First-principles data

1. 4H-silicon carbide (P6₃mc), V_C-V_C associate, 4H polytype, charge -1, spin 1/2, on the quasi-cubic site of C and the quasi-cubic site of C, about C1 symmetry, nucleus: Si with 4 C at 1.88 to 1.89 Å, 3.05 Å from the atom with the most spin: HSE06 (remark: the isotropic part lacks core polarization) smallest-magnitude principal value of the ²⁹Si hyperfine tensor -24.0 MHz, ²⁹Si principal hyperfine coupling constant (intermediate in magnitude) -24.7 MHz, largest-magnitude principal value of the ²⁹Si hyperfine tensor -31.3 MHz
2. alpha-quartz silica (P3₂21), C_Si-Sn_Si associate, charge +1, spin 1/2, about C1 symmetry, nucleus: Si with 4 O at 1.60 to 1.67 Å, 1.67 Å from the atom with the most spin: HSE06 (remark: the isotropic part lacks core polarization) smallest-magnitude principal value of the ²⁹Si hyperfine tensor 37.0 MHz, ²⁹Si principal hyperfine coupling constant (intermediate in magnitude) 39.6 MHz, largest-magnitude principal value of the ²⁹Si hyperfine tensor 40.1 MHz
3. orthorhombic disilicon dinitride oxide (Cmc2₁), C_N-Hᵢ associate, charge -1, spin 1/2, about C1 symmetry, nucleus: Si with 1 O at 1.63 Å, 2 N at 1.73 to 1.75 Å and 1 C at 1.77 Å, 2.65 Å from the atom with the most spin: HSE06 (remark: this charge is never the stable one; the isotropic part lacks core polarization) smallest-magnitude principal value of the ²⁹Si hyperfine tensor 4.61 MHz, ²⁹Si principal hyperfine coupling constant (intermediate in magnitude) 12.3 MHz, largest-magnitude principal value of the ²⁹Si hyperfine tensor 12.5 MHz
4. β-silicon nitride, C_Si-V_N associate, charge 0, spin 1/2, on the N site with 3 Si at a mean 1.73 Å, about Cs symmetry, nucleus: Si with 4 N at 1.72 to 1.76 Å, 2.83 Å from the atom with the most spin, mean of 2 alike: HSE06 (remark: the isotropic part lacks core polarization) smallest-magnitude principal value of the ²⁹Si hyperfine tensor -38.8 MHz, ²⁹Si principal hyperfine coupling constant (intermediate in magnitude) -39.2 MHz, largest-magnitude principal value of the ²⁹Si hyperfine tensor -46.2 MHz